Simulation summary

amorphous SiO2 with 4.1 OH/nm², reaction O-H* + Hf(MeCp)2Me(OMe) → O-Hf(MeCp)2Me* + MeOH (Hf(MeCp)2Me(OMe) = methoxo(methyl)bis(methylcyclopentadienyl)hafnium) at a full inhibitor layer of butylphosphonic acid (bound by BuPO3H2 + OH* → PC4H10O3* + H2O; 3.4 per nm²), 1.45 nm² cell, gas at 10 Pa / transition-state theory on HSE06-D3(BJ)//r²SCAN+rVV10 (remark: not checked against measurements; a higher saddle may lie on the way; a spectator ligand has slipped on or left its metal; an unconfirmed saddle; one patch of a glass that a learned potential made; the separated products may be too high; the slab has a lower form; with estimated vibrations) / log10 of the net turnover frequency in s⁻¹ at 150 °C, neglecting competing reactions: -34.8 / log10 of the net turnover frequency in s⁻¹ at 250 °C, neglecting competing reactions: -29.1 / log10 of the net turnover frequency in s⁻¹ at 350 °C, neglecting competing reactions: -25.2
NH2/NH-terminated amorphous Si3N4 (4.3 NH2/nm², 4.3 NH/nm²), reaction [C2H3O2]* + Ru(EtCp)(dmpd) → dmpd* + [C2H3O2]Ru(EtCp) (Ru(EtCp)(dmpd) = (2,4-dimethylpentadienyl)(ethylcyclopentadienyl)ruthenium) at a full inhibitor layer of acetic acid (bound by AcOH + NH2* → C2H3O2* + NH3; 4.3 per nm²), less one molecule per cell,, 1.16 nm² cell, gas at 10 Pa / transition-state theory on r²SCAN+rVV10 (remark: not checked against measurements; from a constrained structure, not a true saddle; its edge-sharing tetrahedra may be unusually reactive; one patch of a glass that a learned potential made; the final products' energy is unknown; the slab has a lower form; with estimated vibrations) / log10 of the net turnover frequency in s⁻¹ at 150 °C, neglecting competing reactions: -49.2 / log10 of the net turnover frequency in s⁻¹ at 250 °C, neglecting competing reactions: -40.0 / log10 of the net turnover frequency in s⁻¹ at 350 °C, neglecting competing reactions: -33.6